Computed values

hybrid DFT (HSE06) run on cubic Sn4SeS3 in Pm-3m, #221 (remark: doubtful: it includes the strain energy of another functional's geometry) finished: mixing energy relative to SnSe and SnS in the Fm-3m structure = 10.95 meV atom⁻¹